Calculated properties

adsorbed 2-atom Ti cluster on the bare NiSi(010) surface, indexed in Pnma with the shortest axis as b, minimum-energy geometry found, adsorbate–surface reaction allowed | r²SCAN+rVV10 (remark: may include a change of the surface itself; it reacts with the surface, and a lower structure may well be missing; the thin slab distorts; the surface is metastable, as it has a lower form) | shortest Ti-Ti distance within the cluster: 2.77 Å | shortest distance to a surface Ni atom: 2.43 Å | net Hirshfeld spin moment on the cluster: 0.0 μB